First-principles data

OH-terminated amorphous SiO2 (4.1 OH nm⁻²), reaction O-[C3H9Si]* + Hf(OtBu)4 → O-Hf(OtBu)3* + [C3H9Si]OtBu (Hf(OtBu)4 = tetrakis(tert-butoxo)hafnium) at a full inhibitor layer of (dimethylamino)trimethylsilane (bound by SiMe3(NMe2) + H* → SiC3H9* + C2H7N; 2.8 per nm²), less one molecule per cell,, cell footprint 1.45 nm², gas pressure set to 10 Pa
functional: transition-state theory on rev-vdW-DF2//r2SCAN+rVV10
remark: not checked against measurements; one patch of a glass that a learned potential made; the slab has a lower form; with estimated vibrations
log10 of the forward rate constant from the adsorbed state (s⁻¹) at 250 °C: -19.8